Within r²SCAN on HSE06 geometries, a pair made of a substitutional nitrogen impurity at the carbon site and a silicon monovacancy in 4H-SiC (space group P63mc, no. 186) (4H polytype, charge 0, spin 3/2, on the hexagonal site of C and the quasi-cubic site of Si, about Cs symmetry, nucleus: Si with 4 C at 1.84 to 1.89 Å, 1.84 Å from the atom with the most spin, mean of 2 alike) (remark: a state with opposed spins is lower; not HSE06's ground state; the isotropic part lacks core polarization) is found to have a ²⁹Si Fermi contact term of 11.6 MHz and a ²⁹Si anisotropic HFCC A_aniso (A∥ = A_iso + 2A_aniso) of 0.09 MHz.
Within HSE, Y on Si's site in β-Si3N4 (space group P63/m) (charge +1, spin 1, about Cs symmetry, nucleus: Si with 4 N at 1.69 to 1.78 Å, 1.78 Å from the atom with the most spin) (remark: the isotropic part lacks core polarization) is found to have a ²⁹Si Fermi contact term of 17.7 MHz and a ²⁹Si anisotropic HFCC A_aniso (A∥ = A_iso + 2A_aniso) of -1.08 MHz.
Within DD-PBE0 on HSE06 geometries, tantalum at an interstitial site in Si (charge +2, spin 3/2, about Td symmetry, nucleus: Si with 4 Si at 2.35 to 2.36 Å, 9.73 Å from the atom with the most spin, mean of 12 alike) (remark: sensitive to the k-mesh; the isotropic part lacks core polarization) is found to have a ²⁹Si Fermi contact term of -1.09 MHz and a ²⁹Si anisotropic HFCC A_aniso (A∥ = A_iso + 2A_aniso) of -0.14 MHz.
A pair made of a substitutional germanium impurity at the silicon site and interstitial oxygen in α-quartz SiO2 (space group P3221, no. 154) (charge -1, spin 1/2, about C1 symmetry, nucleus: Si with 4 O at 1.60 to 1.62 Å, 4.25 Å from the atom with the most spin) was studied in HSE (remark: the isotropic part lacks core polarization), where its ²⁹Si Fermi contact term equals 2.02 MHz and its ²⁹Si anisotropic HFCC A_aniso (A∥ = A_iso + 2A_aniso) equals -0.08 MHz.